Calculated properties

According to HSE03, a rhombohedral ordered GaP0.6As0.4(11-20) slab [R3m] (4.0 Å film) has an ionization energy of 5.8 eV.
According to DFT-LDA, an orthorhombic PtSi2Ti(100) slab [Pmn21] (8.0 Å film) has a density of states within about 0.2 eV of the Fermi level of 0.486 states/eV per atom.
According to Stillinger-Weber (force field), monoclinic Cd6S5Se [Cm] has a transverse speed of sound in a polycrystal of 2.816 km/s and an elastic Debye temperature of 316.3 K.
At the DFT (PBEsol) level, a slab cut parallel to the (0001) plane of NbSi2 (about 9 Å thick, with Ta for the outermost Nb) shows a mean distance to the nearest neighbour of 2.580 Å, a height between the outermost atoms of 6.700 Å and a distance from a replaced site to the nearest atom of the rest of the film of 2.536 Å.